crystal, space group, system, method, E_surf [J m-2]
AsCuIn₂Te₂, Imm2, (0 1 0) surface, r²SCAN+rVV10, 0.45
As₂MoTi, P3̄m1, (011̄1) surface, r2SCAN, 1.09
SiTe₄Zn₂, I4̄2m, (1 0 1) surface, r²SCAN+rVV10, 0.38
Gd₄NaS₅, Immm, (0 1 0) surface, r2SCAN, 0.64
CdCu₂O₄, I4₁/a, (1 1 0) surface, r²SCAN+U, 1.31
N₅Zr₈, R3̄m, (011̄5) surface, r2SCAN, 2.15
AlCrMgO₄ spinel, Imma, (1 1 0) surface, r²SCAN+U, 1.65
AlAsGa₂Se₃, Cm, (2 0 1̄) surface, r2SCAN, 0.52
Ti3Ru4Si, Im-3m, (211) surface, r2SCAN, 2.92
AgCdInS₃, Cm, (1 1 2) surface, r2SCAN, 0.46
Ba2CaWO6, I4/m, (110) surface, r2SCAN, 1.05
HgMg₂, Pnma, (2 1 0) surface, r²SCAN+rVV10, 0.81
GeO₅Pb₃, P2₁, (1 0 0) surface, r2SCAN, 0.41
Ac₂Be₂O₅, C2/c, (1 0 0) surface, r2SCAN, 1.11
Zn(OH)Cl, P63mc, (11-22) surface, r²SCAN+rVV10, 0.47
CuInSeS, I212121, (110) surface, r2SCAN, 0.46
CsO₈ScW₂, P3̄m1, (101̄2) surface, r²SCAN+rVV10, 0.40
Bi₂BrO₄Pr, P4/mmm, (0 0 1) surface, r²SCAN+rVV10, 0.52
AsMn₃, Cmcm, (1 3 0) surface, r2SCAN, 0.96
SrNdGaO4, I4mm, (100) surface, r2SCAN, 1.24
CsF₆LaPb, P3, (101̄1) surface, r2SCAN, 0.37
Sc5GeSe5, C2/m, (001) surface, r²SCAN+rVV10, 0.89
GaLu₂Pd₃, P3̄m1, (112̄0) surface, r2SCAN, 1.12
N₂SnTi₃, P6₃/mmc, (101̄2) surface, r2SCAN, 1.30
CaZn₁₁, I4₁/amd, (2 1 1) surface, r2SCAN, 1.14
monoclinic Al₂Lu₄O₉, -, (0 0 1) surface, r²SCAN+rVV10, 1.52
Ca₃O₅Si, P6₃mc, (101̄0) surface, r2SCAN, 1.28
Fe₁₁VY, Imm2, (1 0 0) surface, r2SCAN, 2.21
Au₇Ba₂In₁₂, P6̄, (101̄1) surface, r2SCAN, 0.61
F₆MgNi₂, P4₂/mnm, (1 0 0) surface, r²SCAN+U, 0.87
AgZnInSe3, Cm, (112) surface, r2SCAN, 0.37
Au₄Cs₁₂Rb₃, Im3̄m, (1 0 0) surface, r2SCAN, 0.09